Simulation summary

Fe3 Li4 Mn1 O8 (#12) by r2SCAN+U → distance to the next valence band of its spin 0.41 eV
Nb4AlSb2 (I4/mcm) by r2SCAN → electrons per atom (filled shells, Sb 5p) 3.4, band centre from the Fermi level (filled shells, Sb 5p) -3.41 eV